Computed values

silver tetrachloroaurate (C2/c), atomically thin sheet, 2-layer-thick film
functional: HISS+SOC
electron affinity: 5.46 eV

In3AsSb2 (C2/m), (010) surface, 8.9 Å thick
functional: PBEsol
surface energy: 0.43 J/m2

Y3Ir2In4 (P-6)
functional: r²SCAN+D3(BJ)-ATM
density of states within about 0.4 eV of the Fermi level: 0.529 states/eV per atom

Fe4PdNi5 (Pmmm)
functional: PBEsol
bulk modulus: 212 GPa

Fe9Al2In10 (C2)
functional: r²SCAN
density of states within about 0.4 eV of the Fermi level: 0.416 states/eV per atom
spin polarisation near the Fermi level: -28.51 %
largest spin moment on one atom: 2.839 μB
energy of mixing from Fe3Al4 and Fe3In4 in the C2/m structure: 24.16 meV/atom

Ta3Mo (Pmma), (100) surface, 9.2 Å thick
functional: PBEsol
surface energy: 2.73 J/m2

Heusler ZrNi2In, (110) surface, 6.6 Å thick
functional: r²SCAN
density of states within about 0.2 eV of the Fermi level: 0.562 states/eV per atom

Cd4Se3Te (Amm2)
functional: HSE06
calculated widest gap near the Fermi level: 1.152 eV
calculated gap between filled and empty levels: 1.152 eV

Mg2Sc2MnS6 (C2/m), (110) surface, 10.4 Å thick
functional: r²SCAN
magnetic moment: 0.45 μB/atom

Ba3Ga5 (P6_3/mmc), La substitutional on Ba (18-fold site), substituted fraction x = 1/12
functional: rMS-RPBEl
density of states within about 0.4 eV of the Fermi level: 0.447 states/eV per atom

LaBiTe (Pnma), (100) surface, 8.0 Å thick
functional: HSE06
calculated band gap: 0.00 eV

Pt4PdCu7 (P-3m1), Mn substitutional on Cu (site 1 of 4), 3.57% Mn doping
functional: r²SCAN
lattice constant a: 2.701 Å
lattice constant c: 25.32 Å
mean distance from the doped site to its 12 nearest neighbours: 2.684 Å
change in volume per atom: 0.453 %

Y4RuIr2 (R-3m)
functional: r²SCAN
density of states within about 0.4 eV of the Fermi level: 0.517 states/eV per atom

TaRuCoPt (Pmmm)
functional: PBEsol
density of states within about 0.4 eV of the Fermi level: 0.773 states/eV per atom

ordered Cd0.125Hg0.75Zn0.125Se (P-42m)
functional: r²SCAN
calculated gap between filled and empty levels: 0.000 eV

TaMnPt2 (P4/mmm), neutral Mn-on-Ta antisite, 32-atom cell, μi = μi(pure element)
functional: r²SCAN
formation energy: -0.37 eV

Ta6PtSn (Pm-3), neutral Sn-on-Pt antisite, supercell size: 32 atoms
functional: N12-SX
density of states within about 0.4 eV of the Fermi level: 0.731 states/eV per atom

La2PdZn (P21/m), (110) surface, 10.6 Å film
functional: r²SCAN
density of states within about 0.2 eV of the Fermi level: 1.019 states/eV per atom

Zr5P2Se4 (C2/m), neutral P-on-Se antisite (6-fold site), supercell size: 33 atoms
functional: r²SCAN+D3(BJ)
mean outward shift of the defect site's first shell of neighbours: -0.122 Å
largest shift of a host atom: 0.134 Å

Pd5Au2Cu (I4/mmm)
functional: HISS
density of states within about 0.4 eV of the Fermi level: 0.472 states/eV per atom

CrAlSe3 (Cmc2_1)
functional: vdW-DF-cx
largest spin moment on one atom: 2.992 μB

Ti4Fe5Al (P4/mmm), neutral Fe-site vacancy (next to 6 Fe and 8 Ti), supercell size: 40 atoms
functional: r²SCAN
largest shift of a host atom: 0.036 Å

FePd2Ni6 (C2/m), (010) surface, 7.1 Å thick
functional: r²SCAN
density of states within about 0.2 eV of the Fermi level: 0.943 states/eV per atom
spin polarisation near the Fermi level: -73.20 %
largest spin moment on one atom: 3.401 μB

CaHg2 (P6/mmm), (11-20) surface, 4.9 Å thick
functional: TASK
work function: 2.80 eV

Mo2Si (I4/mcm), Cr substitutional on Mo, substituted fraction x = 1/16
functional: r²SCAN
density of states within about 0.4 eV of the Fermi level: 0.716 states/eV per atom

Sc5IrIn4 (P4/mmm)
functional: HSE06
calculated band gap: 0.00 eV

Y2Pd2In (P4/mbm), Cd substitutional on Pd, substituted fraction x = 1/12
functional: r²SCAN
density of states within about 0.4 eV of the Fermi level: 0.565 states/eV per atom

VMn2Zn (P4/mmm), (110) surface, 4.1 Å thick
functional: PBEsol+DMFT
calculated band gap: 0.00 eV

TaNb2Fe8Al (P3m1), neutral Nb vacancy (next to 1 Al, 12 Fe and 3 Ta), 36-atom cell
functional: r²SCAN
density of states within about 0.4 eV of the Fermi level: 0.700 states/eV per atom
spin polarisation near the Fermi level: 7.51 %
net spin moment of the cell: 46.57 μB
largest spin moment on one atom: 2.471 μB

Sn4SeSTe2 (Pm)
functional: r²SCAN
bulk modulus: 21 GPa

Sc9ZrIn2 (P4/mmm)
functional: HSE06
density of states within about 0.4 eV of the Fermi level: 0.948 states/eV per atom
shear modulus (Hill average): 35.23 GPa
Young's modulus (Hill average): 89.61 GPa
elastic constant C11: 95.64 GPa
elastic constant C12: 49.12 GPa
elastic constant C13: 52.45 GPa

ZrPd2Sb (P6_3/mmc), Si substitutional on Sb, substituted fraction x = 1/8
functional: r²SCAN
substitution energy: -0.25 eV